CuInHfS<sub>4</sub> (Imma), In-on-Hf antisite defect
functional: DD-RSH-CAM
acceptor ionization energy (0/-1): 0.02 eV
E<sub>c</sub> − ε(0/-1): 1.63 eV

GaPSeS<sub>3</sub> (P1), Se vacancy defect
functional: HSE06
ε(-1/-2) − E<sub>v</sub>: 2.30 eV
E<sub>c</sub> − ε(-1/-2): 0.83 eV